First-principles data

| crystal | system | method | remark | relative energy of the final state (zero = neutral passivated site alone + H2O gas) [eV] |
|---|---|---|---|---|
| Si dangling bond back-bonded to two Si and one O near the interface of the HfO2/SiO2/Si(001) stack | 0.5 Å into the Si from interface 4, the lower (001) face of Si against SiO2, total charge 0, reaction: Si-H + H2O → Si-OH + H2 | RPBE | one path at one site in one model; the products have a lower arrangement; not checked against measurements | 0.25 |
| Si(001) surface covered with Si4O5N2 | Si dangling bond (backed by three Si, a model of the Pb1 centre) near the interface, 1.0 Å into the Si from interface 2, total charge 0, reaction: Si-H + H2O → Si-OH + H2 | RPBE | one path at one site in one model; the bonds that change differ from those named; the products have a lower arrangement; not checked against measurements | 1.15 |
| Ge DB backed by three O atoms near the Ge(001)/GeO2 interface | 3.7 Å into the amorphous GeO2 from interface 2, total charge 0, reaction: Ge-H + H2O → Ge-OH + H2 | RPBE | one path at one site in one model; the products have a lower arrangement; not checked against measurements | 0.72 |
| a Ga dangling bond (backed by three N) near the interface of Al2O3 on Al0.25Ga0.75N(0001) | 0.9 Å into the Al0.25Ga0.75N from interface 1, the Ga face, (0001), of Al0.25Ga0.75N against Al2O3, total charge 0, reaction: Ga-H + H2O → Ga-OH + H2 | HISS | one path at one site in one model; the products have a lower arrangement; not checked against measurements | 0.58 |